{"formula": "HfSnS4", "sg": "C2/m", "xc": "LAK", "computed band-gap energy [eV]": 0.75}
{"formula": "C16H10ZnN4O2", "sg": "P-1", "case": "at 3 GPa", "xc": "optB88-vdW", "computed band-gap energy [eV]": 2.24}